We ran r2SCAN+rVV10 shifted to the HSE06 gap on Bi2Pb3Se6 in R-3m, No. 166 and found that its refractive index at long wavelengths is 4.13, its electronic permittivity is 17.0, its refractive index at 589 nm is 5.95, its birefringence at long wavelengths is 0.085, its birefringence at 589 nm is 0.782 and its onset of direct absorption at 1 per μm is 1.19 eV. We ran r²SCAN on ZnFeMn4N2 in P-6m2, No. 187 and found that its volume is 11 Å³ per atom. We ran r2SCAN+rVV10 on IrTa2S6 in C2/m, No. 12 and found that its field gradient Vzz (Ta) is -18.9 ×10²¹ V/m², its field gradient's asymmetry (Ta) is 0.56, its quadrupole coupling size (Ta) is 1451 MHz and its highest NQR line (Ta) is 301 MHz. We ran r2SCAN+rVV10 on ReThBr in P-3m1, No. 164 and found that its unscreened plasma energy of free electrons is 2.25 eV, its least unscreened plasma energy over polarisations is 0.10 eV, its lowest plasmon is 10.90 eV, its sunlight absorbed by an opaque piece is 62 %, its daylight through a 10 nm film is 39 % and its width of hyperbolic range is 0.16 eV. When Mg(ClO3)2·6H2O in P21/c is calculated with r2SCAN+rVV10, the electron density of states mass is 5.5 m_e, the effective density of conduction states at 300 K is 3.2e+20 per cm³, the distance to the next conduction band is 0.00 eV, the hole mass is 10 m_e, the hole density of states mass is 12 m_e and the effective density of valence states at 300 K is 1e+21 per cm³. We ran r²SCAN on Ga3Mg9Ca in C2/m, No. 12 and found that its bulk modulus is 44 GPa. We ran r²SCAN on Ga2Ni3Zr in P63/mmc, No. 194 and found that its quadrupole coupling size (Ga) is 19.6 MHz and its highest NQR line (Ga) is 9.78 MHz. We ran r²SCAN on ZrCaAs2 in R-3m, No. 166 and found that its colour CIELAB (L*) is 69, its colour CIELAB (a*) is 8, its colour CIELAB (b*) is 16 and its colour CIELAB (C*) is 18. We ran r2SCAN+U on BaCaVO9P2 in P21/c, No. 14 and found that its electron density of states mass is 11 m_e, its effective density of conduction states at 300 K is 8.6e+20 per cm³, its distance to the next conduction band of its spin is 0.00 eV, its distance to the conduction bottom of the other spin is 0.75 eV, its hole mass is 26 m_e and its hole density of states mass is 9.7 m_e. We ran r²SCAN on MnTaSi in Amm2, No. 38 and found that its mean Bader basin volume (Ta) is 14.4 Å³, its mean Bader basin volume (Mn) is 11.7 Å³ and its mean Bader basin volume (Si) is 15.9 Å³. When Hf2Al3 in P4/m is calculated with r²SCAN, the states at the Fermi level per eV per atom of its element (Hf 5d) is 0.79 and the states at the Fermi level per eV per atom of its element (Al 3p) is 0.19. We ran r²SCAN on CuIn2 in C2/c and found that its plasma frequency is 9.06 eV, its rms Fermi velocity is 13.4 ×10⁵ m/s, its resistivity times mean free path is 8.40 ×10⁻¹⁶ Ω m², its lowest plasma frequency is 8.96 eV, its highest plasma frequency is 9.22 eV and its resistivity times mean free path along best axis is 7.98 ×10⁻¹⁶ Ω m².